First-principles data

## interstitial fluorine at the Σ3 (111)[1-10] symmetric tilt GB in IrAl (CsCl structure type), one solute atom per 0.62 nm²
RPBE results
remark: not checked against measurements
segregation energy at the most stable site, relative to an interstitial site in bulk IrAl (negative = favourable): -3.50 eV